Formula	Symmetry	Theory	Theoretical min. direct gap [eV]	Theoretical E_gap with SO coupling [eV]
rhombohedral Cs4SnBr6	R-3c	hybrid DFT (HSE06)	4.15	4.01